According to MACE-MPA-0 (machine-learned potential), CuSrO₂ [Cmmm] has an atomic volume of 13.6 Å³/atom.